Simulation summary

ordered LiZnAs<sub>0.75</sub>P<sub>0.25</sub> (P-43m) by PBE => E<sub>form</sub> -0.5 eV atom⁻¹
vanadium diselenide (P-3m1), freestanding sheet, number of layers: 2 by PBE => electronic DOS in a window of about ±0.2 eV centered on the Fermi energy 0.710 states/eV per atom, spin polarisation of the electronic states near the Fermi level -7.22 %, maximum local spin moment 0.313 Bohr magnetons
ordered Hf<sub>0.75</sub>Zr<sub>0.25</sub>N (P4/mmm), Mo at the Zr position (MoZr), 1/4 substitution by r²SCAN => electronic DOS in a window of about ±0.4 eV centered on the Fermi energy 0.303 states/eV per atom
aluminum, (001) surface slab, approx. thickness 10 Å, In instead of the outermost Al by WC => theoretical E<sub>gap</sub> 0.0 eV